Calculated properties

[r²SCAN] F-43m InP containing 6.1×10²⁰ cm⁻³ of Zr_In defects (3.12% of In sites), periodic array of neutral dopants, at the undoped r2SCAN+rVV10 lattice, site symmetry -42m, no spin-orbit coupling (remark: not checked against measurements; another form is close in energy, and other methods may prefer it; dopant states pin the Fermi level, so the carrier count is an estimate): first moment of the lowest majority-spin Zr d conduction-band level above the VBM = 1.35 eV, lower edge of the lowest majority-spin Zr d band in the conduction band relative to the VBM = 1.28 eV, E_top(lowest majority-spin Zr d, CB) − E_VBM = 1.41 eV, lowest majority-spin Zr d-level occupancy in the CB = 95 %, Zr site-projected fraction of the lowest majority-channel Zr d-like CB state = 63 %